* RaMnTeO6 in P312, no. 149, neutral radium interstitial, 27-atom cell: r2SCAN total magnetization of the cell 7.06 μB, highest spin magnetic moment among all atomic sites 2.320 μB